DFT results

According to r2SCAN on r2SCAN+rVV10 geometries, one CO molecule in densified amorphous SiO2 (at one cell's bottleneck, in a ring of 9 Si and 9 O atoms, centred 2.12 Å from the nearest atom of the undisturbed glass, closest contact C to O 2.38 Å) (remark: not checked against measurements; the glass is a bond-switching model) has an overall permeation barrier along the optimal minimum-energy path (MEP) through the glass, referenced to the isolated gas species of 2.23 eV and a diffusion barrier (highest point on the lowest-barrier path through the glass, relative to the lowest-energy site) of 1.96 eV.